RPBE//rev-vdW-DF2 run on hexagonal tantalum disilicide (TaSi2) [P6422], (10-11) surface, outer planes as cut: Si/Si/Si/TaSi at depths of 0.0/0.1/0.7/1.2 Å (remark: not checked against measurements) finished: WF = 4.81 eV; vs experiment: TaSi2 (P6222): work function = 4.71 eV (298 K)
LDA on rescaled PBEsol geometries run on NiSi2, (132) surface, fluorite structure, unreconstructed, terrace ending in a whole Si-Ni-Si layer, vicinal to (111), third lowest-energy edge termination in PBEsol at midway chemical potentials, whose least coordinated atom is Ni with 4 neighbours, with 1 fewer Si atom per period than the crystal and its terraces would have (remark: not checked against measurements) finished: WF = 4.75 eV